First-principles data

Calculations on Si segregated at the Σ9 (114)[1-10] symmetric tilt grain boundary in fcc Cu (most favorable segregation site, 1 solute per 1.08 nm²) with DFT (r2SCAN) yield a shortest Si-Cu distance from the solute of 2.41 Å, a Bader charge of solute Si of 0.10 e and a silicon solute atomic volume from Voronoi analysis of 11.3 Å^3.